Computed values

Formula	Space group	System	Functional	Remark	Result
bare W(110)	-	band of the Mo-O stretch of O bonded to Mo and two W (mixed with the symmetric W-O stretch of O bonded to Mo and two W; one mode per cell) at the reacting site before the step MoO2Cl* → MoO2* + Cl* (earlier: MoO2Cl2 dissociates at its bond to Cl), 1.1 nm² cell	r2SCAN+rVV10	such values missed their lab check in r2SCAN+rVV10; other bonds also changed, which the equation doesn't show	harm. freq. 546 cm⁻¹
Q³ α-cristobalite SiO2(101) surface (4.9 SiOH nm⁻²)	-	band of the symmetric C-H stretch of CH3 bonded to N (6 modes per cell) at the reacting site after the step O-H* + HfCp(NMe2)3 → O-Hf(NMe2)3* + CpH, 1.6 nm² per periodic cell	rev-vdW-DF2	such values missed their lab check in r2SCAN+rVV10; the product may have lower forms	intensity-weighted mean harmonic frequency 2860 cm⁻¹
otherwise H-passivated (110) surface of Si	-	gain peak (mostly the symmetric Ge-H stretch of GeH3 bonded to Ge) in the infrared difference spectrum (after less before, reacting groups only, field normal to the surface, 20 cm-1 line width) of the step Ge2H6(g) → GeH3* + GeH3* (at two bonded surface atoms (bare Si and bare Ge)), 1.3 nm² per periodic cell	r2SCAN+rVV10	the product may have lower forms	harm. freq. 2115 cm⁻¹
Cu2O	Pn-3m	oxygen vacancy defect adjacent to a nitrogen dopant on an oxygen site (VO–NO), charge -1, Cs but nearly C3v symmetry, local vibrational mode: the highest of 3	RPBE at r2SCAN's lattice	its lab check passed, but had no case like this; the structure may be metastable in r2SCAN	harm. freq. 727 cm⁻¹
clean (0001) surface of ruthenium	-	band of the umbrella of CH3 bonded to three Ru (2 modes per cell) at the reacting site before the step AlMe2* → AlMe* + Me* (earlier: AlMe3 monomer dissociates at its bond to Me), 1.0 nm² per periodic cell	r2SCAN+rVV10	such values missed their lab check in r2SCAN+rVV10; one Me had left the Al atom beforehand, which the equation doesn't show; other bonds also changed, which the equation doesn't show	intensity-weighted mean harmonic frequency 1183 cm⁻¹; harmonic wavenumber with deuterium substituted for hydrogen 889 cm⁻¹
wurtzite AlN	-	silicon dopant on an aluminum site adjacent to a lithium dopant on an aluminum site (SiAl–LiAl), charge 0, C1 symmetry, local vibrational mode: the 2nd highest of 2, mainly a stretch of N-Li, in a phonon gap	PBEsol at r2SCAN's lattice	its lab check passed, but had no case like this	harm. freq. 581 cm⁻¹
zinc blende GaP	-	phosphorus vacancy defect adjacent to a nitrogen dopant on a phosphorus site (VP–NP), charge +1, C1 symmetry, local vibrational mode: the 3rd highest of 3	r2SCAN	-	harm. freq. 433 cm⁻¹; harmonic frequency calculated in the 64-atom host supercell with one k-point 431 cm⁻¹; harmonic LVM frequency (defect nitrogen as ¹⁵N instead of ¹⁴N) 421 cm⁻¹
hydroxylated α-Al2O3(0001), with 15.3 bridging OH per nm²	-	band of the antisymmetric Al-O stretch of O bonded to two Al and Hf (mixed with the skeletal bend at Hf bonded to Cl and three O; 3 modes per cell) at the reacting site after the step O-H* + (O)2HfCl2* → (O)3HfCl* + HCl (earlier: HfCl4 binds at O-H and loses Cl as HCl, then the grafted group loses Cl as HCl to another O-H), 1.4 nm² cell	PBEsol	such values missed their lab check in r2SCAN+rVV10; the product may have lower forms; less sure, as it couples to atoms that were held	intensity-weighted mean harmonic frequency 619 cm⁻¹